CsK2I3 (#164) by N12 → ΘD (elastic) 111.9 K
Ba2SnS3 (#164) by DFT (LDA) → ΘD (elastic) 259.0 K
Mg2TaIn (#123) by DFT-HSE06 → ΘD (elastic) 350.6 K
Al4NP3 (#38) by PET-OMat-S+D3(BJ) (machine-learned potential) → ΘD (elastic) 563.5 K